According to SevenNet-0 (machine-learned potential), Pt7NiGe2Si6 (Pm) (uniaxial strain ∥ [100]: -0.8%) has a volume of 15.4 Å³ per atom. According to PET-OMat-S (machine-learned potential), Ir2PtNi (Pmmm) has a volume of 13.9 Å³ per atom. According to LDA, Zr2NbCN2 (Pm) has a computed band gap of 0.00 eV. At the PET-OMat-S (machine-learned potential) level, In3Bi (Fm-3m) shows a volume of 29.3 Å³ per atom. According to CHGNet 0.3.0+D3(BJ) (machine-learned potential), a 2D form of WMoS4 (under an in-plane biaxial strain of -0.75%) has an energy relative to the unstrained cell of 1.335 meV/atom and a mean in-plane stress, positive in tension of -1.023 N/m. At the SevenNet-l3i5 (machine-learned potential) level, MgCo6Ga6 (P6/mmm) (remark: without LO-TO splitting) shows a top optical phonon of 309 cm⁻¹. According to PET-OMat-S (machine-learned potential), In2TeS (R-3m) has a volume of 27.0 Å³ per atom. At the PBE0@PBE level, 14H-silicon carbide (P3m1) ((10-10) biaxial strain, ε = -0.75%) shows a computed smallest direct gap of 4.597 eV. Experiment gives unstrained SiC (cubic, F-43m) a smallest direct gap of 6.0 eV (300 K). According to PBE, MgZnSSe (R3m) has a bulk modulus of 56 GPa. According to PBEsol, molybdenum has an elastic constant C44 of 108.3 GPa, a Poisson's ratio (Hill average) of 0.303, a longitudinal speed of sound in a polycrystal of 6.585 km/s, a transverse speed of sound in a polycrystal of 3.501 km/s and an elastic Debye temperature of 469.2 K. When it is measured, the C44 is 110 GPa (bcc, single crystal, 298 K), the Poisson's ratio is 0.31 (polycrystal, arc-cast), the longitudinal speed of sound is 6370 m/s (bcc, 298 K), the transverse speed of sound is 3505 m/s, or 3.505 km/s (293 K) and the Debye temperature is 380 K (bcc, mean value). At the r²SCAN level, LuScB2S6 (R-3) shows a mean electron mass of 1.05 electron masses. At the PBE level, Li2TaPO6 (R3) shows an energy of formation of -2.32 eV per atom.